DFT results

* Lu3AsSeS (space group Imm2), wavelength: 633, thickness: 10: DFT-r2SCAN a* 30, yellowness (b*) -7, C* value in CIELAB colour space 31, α_sol (flat surface) 43 %, daylight transmittance at a film thickness of 10 nm 80 %, hyperbolic bandwidth 0.00 eV
* K3C4S (space group R-3m, No. 166), wavelength: 1064, thickness: 10: DFT-PBEsol a* 1, yellowness (b*) -13, C* value in CIELAB colour space 13, α_sol (flat surface) 68 %, daylight transmittance at a film thickness of 10 nm 91 %, hyperbolic bandwidth 0.39 eV
* Mg2HfZr3N6 (space group C2/m, No. 12), wavelength: 555, thickness: 200: DFT-PBEsol a* 0.00, yellowness (b*) -27, C* value in CIELAB colour space 27, α_sol (flat surface) 52 %, daylight transmittance at a film thickness of 200 nm 13 %, hyperbolic bandwidth 0.00 eV
* K2MgSb (space group P4/nmm, No. 129), wavelength: 555, thickness: 200: DFT-PBEsol a* 0.00, yellowness (b*) -14, C* value in CIELAB colour space 14, α_sol (flat surface) 69 %, daylight transmittance at a film thickness of 200 nm 3 %, hyperbolic bandwidth 0.52 eV
* Li16Cu5Al11 (space group F-43m, No. 216), wavelength: 633, thickness: 10: DFT-PBEsol a* 4, yellowness (b*) -23, C* value in CIELAB colour space 24, α_sol (flat surface) 30 %, daylight transmittance at a film thickness of 10 nm 51 %, hyperbolic bandwidth 0.00 eV
* PdPt2Al6 (space group P-3m1, No. 164), wavelength: 532, thickness: 10: DFT-PBEsol a* -10, yellowness (b*) 43, C* value in CIELAB colour space 44, α_sol (flat surface) 20 %, daylight transmittance at a film thickness of 10 nm 60 %, hyperbolic bandwidth 0.00 eV